Calculated properties

compound & space group & system & method & E_surf [J/m^2] \\
\hline
RhPd5 & P4/mmm & (101) surface, 8.0 Å film & SevenNet-l3i5 (machine-learned potential) & 1.2 \\